Calculated properties

* Dy2Ge6O2Se7 [P-3m1]: r2SCAN+rVV10 (remark: 4f moments left out) net spin moment 0.00 μB per atom
* monoclinic NbTiS4 [P2/m, #10]: r2SCAN+rVV10 enthalpy of formation -1.35 eV atom⁻¹
* cubic MoTaSn2O6 [Fm-3m, #225]: r2SCAN+U enthalpy of formation -1.98 eV atom⁻¹
* CaV2O6 [C2/c]: r2SCAN+U enthalpy of formation -2.67 eV atom⁻¹ [lab value: CaV2O6 (C2/m): formation enthalpy = -2329.3 kJ/mol (single crystal, 298 K)]
* trigonal Zr7Se12 [P-31m, #162]: rev-vdW-DF2 enthalpy of formation -1.38 eV atom⁻¹
* rhombohedral TaSe2 [R-3m, #166]: optB86b-vdW theoretical density 7.89 g/cm^3, N(E_F) 0.53 per eV per atom [lab value: density = 8.593 g/cm³ (CdCl2 type, powder, X-ray density)]
* rhombohedral SnBi2Pb2Te2Se2S2 [R-3m, #166]: HSE06 with spin-orbit coupling SOC-included electronic gap at the HSE06 level 0.36 eV, signed inversion gap at the HSE06 level (positive if normal, negative if inverted) -0.36 eV, topological bandgap E_g,topo (HSE06) 0.36 eV
* Ca2V2O7 [P41212], temperature: 300: r2SCAN isotropic average of the lattice thermal conductivity tensor at 300 K without isotopic disorder (phonon Boltzmann equation, r2SCAN meta-GGA) 1.96 W/mK, 4-phonon to total scattering rate ratio for heat-carrying modes (phonon BTE, r2SCAN, 300 K) 15.8 %, MFP below which phonons contribute 50% of κ_lat at 300 K (r²SCAN, BTE) 16.5 nm
* monoclinic RbTe2O6 [C2/m, #12]: HSE06 calculated E_g 2.38 eV
* VO2(M): PBEsol+U, on the structure from r2SCAN+U ion-clamped dielectric constant 10.53 [lab value: electronic permittivity = 9.7]
* Sn2S3 [R-3m], (0001) surface: r2SCAN+rVV10 γ_surf 0.15 J m-2
* anatase-type ZrO2: r2SCAN incompressibility 185 GPa [lab value: ZrO2 (ZrO2 type, 7-coordinated, P21/c): bulk modulus = 210 GPa]
* orthorhombic Ba3BN3 [P2_12_12_1, #19], temperature: 900, bands: hse06, carriers: electrons, doping: 19: phonons at Γ and the response to a field (r2SCAN) static relative permittivity supplied to AMSET 29.5, effective PO phonon energy ħω_PO 37 meV
* KNa3(N3)4 [P422]: r2SCAN G 15 GPa, E 40 GPa
* trigonal Ga3InSe4 [P3m1, #156]: r2SCAN+rVV10 enthalpy of formation -0.65 eV atom⁻¹
* HgCdS2 [P-4m2], temperature: 300: r2SCAN+rVV10 lattice thermal conductivity κ_L in the c direction at 300 K from the phonon BTE with the r2SCAN functional 0.63 W/mK